First-principles data

Formula & System & Method & Remark & Result \\
\hline
CuAu-ordered Ga0.5Al0.5As & point defect Li_Al, ordered structure, atoms exchanged with the bulk elements & r²SCAN with HSE06 band edges & not checked against measurements & defect formation energy at mid-gap 1.18 eV; ground-state defect charge for EF − EV = Eg/2 -2 e \\
amorphous InGaZnO4 & Zn atom (bonded to 5 O; 3.58 Å from the defect) at interstitial H (charge -1; as a hydroxyl; nearest metals Zn at 2.5 Å, Zn at 2.5 Å, Ga at 2.7 Å, In at 2.9 Å and Ga at 3.0 Å) & LAK on r²SCAN geometries & such values missed their lab check; a learned potential made the glass; it may ionize in a larger cell; metals trap two of the electrons, and in HSE06 such forms are almost never as stable as charge +1 & nuclear quadrupole coupling constant C_Q of ⁶⁷Zn 28.6 MHz \\
SiCl2 adsorbed on the clean, buckled-dimer Si(100)-p(2×2) surface & coverage 0.85 per nm², reacted: split into SiCl (on Si) and Cl (on Si), 1 Si-Cl bond opened & r²SCAN+rVV10 & this method missed its lab check; other products may be lower & energy change on reactive adsorption of the gas-phase molecule (negative if exothermic) -3.06 eV \\
the gas-phase ion-pair formation e⁻ + PtBr3 → PtBr2⁺ + Br⁻ + e⁻ & - & ωB97M-V//ωB97X-D3(BJ) & not checked against measurements; a ground state's spin is unsure & thermochemical threshold at 0 K 8.32 eV \\
Mo(110) (clean surface) & reaction SiH2(NEt2)2 → C8H21N2Si* + H* (by C-H scission; SiH2(NEt2)2 = bis(diethylamino)silane) at a full inhibitor layer of butanethiol (bound by BuSH → C4H9S* + ½ H2; 5.9 per nm²), less one molecule per cell,, 1.54 nm² surface unit cell & r²SCAN+rVV10 & not checked against measurements; an unconfirmed saddle & ΔE‡ relative to the separated reactants 1.06 eV; Ea from the adsorbed state 1.54 eV; change in transition-state energy on inhibition, inhibited minus uninhibited, most favourable site on each surface 4.02 eV \\
PF5 on α-cristobalite SiO2(101) with 4.9 single silanols per nm² & adsorbed without dissociation, 0.61/nm² & r²SCAN+rVV10 & at best metastable, as a reacted form is lower in r2SCAN+rVV10 & energy cost of deforming the surface to its adsorbed geometry 0.26 eV; deformation energy of the adsorbate 0.75 eV; interaction energy of the deformed adsorbate and surface -1.61 eV; adsorption energy contribution from nonlocal vdW correlation -0.20 eV; ΔZPVE upon adsorption 0.03 eV; maximum adsorbate vibrational wavenumber (harmonic approximation) 905 cm^-1 \\
O vacancy close to the SiO2/GaN interface for the two polar orientations of GaN & 3.0 Å into the amorphous SiO2 from interface 1, the Ga face, (0001), of GaN against SiO2, total charge 0, reaction: Si-Si + H2 → Si-H + H-Si & RPBE & one path at one site in one model; may include a change elsewhere in the stack; not checked against measurements & forward activation energy 2.53 eV; reverse reaction barrier 2.41 eV; energy of reaction (final minus initial state) 0.12 eV \\
180-degree domain wall lying in (100) in ferroelectric Pca21 Hf0.5Zr0.5O2 & with the tetragonal pattern reversed and the polar layers in register, cations ordered in planes that alternate along c, at -1% biaxial strain across the polar axis & r²SCAN+rVV10 & not checked against measurements; the cell's two walls differ & EDW 219.6 mJ/m²; Eb for moving the whole wall by one step via oxygen crossing the cation plane 41.3 mJ/m²; field that removes the barrier for the whole wall to move at 0 K (with oxygen crossing the cation plane) 3.2 MV/cm \\